Simulation summary

formula  space group  theory  result
Na2UTiSe4  P2/m  r²SCAN  effective hole mass parallel to b 1.3 m_e; effective mass of holes in the a direction 4.6 m_e
MoHfPaO6  #163  r2SCAN+U  hole effective mass in the ab plane 3.3 m_e
Ca4SbAsBr2  #10  r2SCAN+rVV10  effective hole mass parallel to b 0.31 m_e; mh* (16° from a*) 3.5 m_e; hole effective mass at 16° from the c axis 4.7 m_e
Ag2EuGeSe4  #23  r2SCAN+rVV10  effective mass of holes in the a direction 0.95 m_e; effective hole mass parallel to b 1.1 m_e; c-axis hole effective mass 2.5 m_e
NH4AlCl4  I41/a  r2SCAN+rVV10  hole effective mass in the ab plane 7.5 m_e; c-axis hole effective mass 10 m_e
Dy2CuS2O14Te2  #2  r²SCAN  hole mass mh at 11° off the b-axis 47 m_e
C10H10Cl2  #4  r2SCAN+rVV10  effective mass of holes in the a direction 3.1 m_e; effective hole mass parallel to b 3.3 m_e
VMn2Na2Se4  #12  r²SCAN  effective hole mass parallel to b 2.6 m_e; hole effective mass at 2° from the c axis 18 m_e
Ca2InO3F  P4/nmm  r²SCAN  hole effective mass in the ab plane 0.57 m_e
SnAgBaNaSe4  #82  r2SCAN+rVV10  hole effective mass in the ab plane 0.69 m_e; c-axis hole effective mass 2.2 m_e
PtZn3Nd4Ba4O15  #186  r²SCAN  hole effective mass in the ab plane 17 m_e; c-axis hole effective mass 9.8 m_e
Ag4NiF6  P4/mnc  r2SCAN+U  hole effective mass in the ab plane 4.4 m_e; c-axis hole effective mass 15 m_e
Cs2TiF6 (caesium hexafluorotitanate)  #164  r²SCAN  hole effective mass in the ab plane 23 m_e
C34H28CoN4O10  P-1  r2SCAN+rVV10  hole effective mass along [011] 6.7 m_e
CaMgPO4F  #15  r²SCAN  hole eff. mass (11° from [101]) 3.9 m_e; effective hole mass parallel to b 10 m_e; hole eff. mass (7° from [10−1]) 14 m_e
C14H17N3S  #2  r2SCAN+rVV10  hole eff. mass (14° from [1−1−1]) 3.2 m_e; hole eff. mass (14° from [110]) 14 m_e; hole eff. mass (8° from [1−11]) 27 m_e
Tl4Rb3Cl8  #12  r2SCAN+rVV10  mh* (⊥ ab plane) 11 m_e; effective hole mass parallel to b 11 m_e
LiCsSiP2  #12  r2SCAN+rVV10  effective hole mass parallel to b 0.29 m_e; effective mass of holes in the a direction 1.3 m_e
TiF4 (titanium tetrafluoride)  #15  r2SCAN+rVV10  valence-band hole effective mass at an angle of 6° to a 5.1 m_e; effective hole mass parallel to b 6.5 m_e; mh at 6° to the (001) plane normal 28 m_e
C7H8AgN5O3  #2  r2SCAN+rVV10  effective mass of holes in the a direction 3.0 m_e
Ra2PCl  #166  r2SCAN+rVV10  hole effective mass in the ab plane 5.0 m_e; c-axis hole effective mass 15 m_e
BaPb3S4  Cmmm  r2SCAN+rVV10  c-axis hole effective mass 0.19 m_e; effective mass of holes in the a direction 0.20 m_e; effective hole mass parallel to b 0.21 m_e
OsSr2TlO6  #1  r²SCAN  hole eff. mass (30° from [11−1]) 2.8 m_e; hole eff. mass (20° from [1−1−1]) 4.2 m_e; hole eff. mass (24° from [101]) 11 m_e
CaCoSe2O8  #148  r2SCAN+U  hole effective mass in the ab plane 3.6 m_e
CuLaBaTe2Se  #63  r2SCAN+rVV10  effective mass of holes in the a direction 0.48 m_e; effective hole mass parallel to b 0.79 m_e; c-axis hole effective mass 2.1 m_e
Ra2Po3  #2  r2SCAN+rVV10  hole eff. mass (24° from [1−11]) 0.44 m_e; hole mass mh at 20° off the b-axis 0.67 m_e; hole eff. mass (17° from [1−1−1]) 0.85 m_e
Sr6Sb2O11  #1  r²SCAN  valence-band hole effective mass at an angle of 9° to a 2.2 m_e; hole effective mass at 10° from the normal to the ac plane 5.9 m_e
SeOF  #1  r2SCAN+rVV10  effective hole mass parallel to b 0.93 m_e; mh* (6° from a*) 2.1 m_e; mh* (⊥ ab plane) 24 m_e
PbN2Br2  C2/m  r2SCAN+rVV10  effective mass of holes in the a direction 1.8 m_e; effective hole mass parallel to b 2.5 m_e
LiAgPdF6  P-31c  r²SCAN  hole effective mass in the ab plane 4.6 m_e; c-axis hole effective mass 2.2 m_e
ordered Ba0.25Sr0.25Ca0.5S  #74  r2SCAN+rVV10  effective hole mass parallel to b 0.76 m_e; effective mass of holes in the a direction 0.88 m_e; c-axis hole effective mass 1.2 m_e
C12H12N6O8  #14  r2SCAN+rVV10  effective hole mass parallel to b 15 m_e